Compound	Space group	Functional	Bulk modulus K [GPa]
Ga2NAs	R3m	DFT (PBEsol)	96